Simulation summary

With r²SCAN+rVV10, we obtain for the tetragonal LaCuOS(001)/rhombohedral ZnPtF₆(112̄0) interface a work of separation (WoS) of 0.88 J/m^2 and an interfacial dipole of -1.86 eV.

With r²SCAN+rVV10, we obtain for the cubic TaN(100)/orthorhombic Ba₃P₄(100) interface (remark: this method failed a lab check: work of separation) a work of separation (WoS) of 1.01 J/m^2.

With r²SCAN+rVV10, we obtain for the monoclinic CuAl(001)/hexagonal CuS(0001) interface a work of separation (WoS) of 1.57 J/m^2, a shortest nearest-neighbour distance across the interface of 2.35 Å and a junction contact potential of -1.64 eV.

With r²SCAN+rVV10, we obtain for the pyrochlore Bi₂Ru₂O₇(100)/cubic MgTe₂(100) interface (remark: this method failed a lab check: work of separation) a work of separation (WoS) of 0.46 J/m^2.